Computed values

| Formula | Symmetry | Case | Theory | Remark | Result |
|---|---|---|---|---|---|
| HfGe2SiO8 | Pmmm | In substituting for Ge (site 1 of 2), 1 in 6 | TPSS | doubtful | total magnetization of the cell 0.004 Bohr magnetons; largest atomic spin magnetic moment 0.183 Bohr magnetons |
| InSe | - | Pb_In defect in a sheet, 1 of 18 replaced | hybrid DFT (HSE06) | doubtful | total magnetization of the cell 1 Bohr magnetons |
| Si₈Ge₇Sn | Cm | neutral v_Si defect (site 2 of 8), 48-atom simulation cell | DFT-LDA | - | total magnetization of the cell 0.000 Bohr magnetons; largest atomic spin magnetic moment 0.000 Bohr magnetons |
| Al3GaO6 | R3 | W substituting for Al (site 3 of 3), 1 in 12 | DFT (PBEsol) | - | total magnetization of the cell 3.001 Bohr magnetons; largest atomic spin magnetic moment 2.169 Bohr magnetons |